Simulation summary

Formula	System	Method	Remark	E_elec(products) − E_elec(reactants) [eV]	Thermodynamic driving force as ΔG of reaction at 200 °C, each gas at 1 bar [eV]	Thermodynamic driving force as ΔG of reaction at 300 °C, each gas at 1 bar [eV]	Thermodynamic driving force as ΔG of reaction at 400 °C, each gas at 1 bar [eV]
the reaction WBr5(g) + 5/2 BH3(g) → W(s) + 5/2 BHBr2(g) + 5/2 H2(g)	-	optB88-vdW//rev-vdW-DF2	this method missed its lab check, putting depositions too far uphill	-2.60	-3.55	-3.71	-3.88
reaction ZrCpCl3(g) + 2 SiH3CH3(g) → ZrSi2(s) + CpH(g) + 2 CH4(g) + 3 HCl(g)	-	rev-vdW-DF2	this method missed its lab check, putting depositions too far uphill	2.68	1.15	0.82	0.50
reaction Ti(CH3)2Cp2(g) + 2 (CH3)3CNH2(g) → Ti(s) + 2 CpH(g) + 2 CH3C(CH3)NH(g) + 4 CH3(g)	-	r2SCAN+rVV10//rev-vdW-DF2	this method missed its lab check, putting depositions too far uphill	11.35	6.52	5.66	4.81
reaction Ni(acac)2(g) + 16 H2O(g) → Ni(s) + 10 CO2(g) + 23 H2(g)	acac: acetylacetonate	RPBE//rev-vdW-DF2	this method missed its lab check, putting depositions too far uphill	7.34	-5.34	-7.10	-8.93
reaction HfCpCl3(g) + Si2H6(g) → HfSi(s) + cyclo[CH(SiH3)CHCHCHCH](g) + 3 HCl(g)	-	optB88-vdW//rev-vdW-DF2	this method missed its lab check, putting depositions too far uphill	4.01	2.84	2.61	2.38
reaction 1/2 [Cu(Me-amd)]2(g) → Cu(s) + 1/2 HMe-amd(g) + 1/2 CH3CHNCH3(g) + 1/2 HCN(g)	HMe-amd: N,N'-dimethylacetamidine, Me-amd: N,N'-dimethylacetamidinate	RPBE//rev-vdW-DF2	this method missed its lab check, putting depositions too far uphill	0.15	-0.77	-0.94	-1.11
reaction Rh(hfac)(CO)2(g) + 9/4 N2H4(g) → Rh(s) + CO2(g) + 4 HCN(g) + 2 CO(g) + 1/4 N2(g) + 6 HF(g)	hfac: hexafluoroacetylacetonate	optB88-vdW//rev-vdW-DF2	this method missed its lab check, putting depositions too far uphill	2.10	-6.00	-7.51	-9.02
reaction Ru(EtCp)2(g) + AlH(CH3)2(g) → RuAl(s) + 14/3 CH3CCH(g) + 5/12 C2H4(g) + 7/6 CH4(g)	-	optB88-vdW//rev-vdW-DF2	this method missed its lab check, putting depositions too far uphill	6.20	2.45	1.73	1.02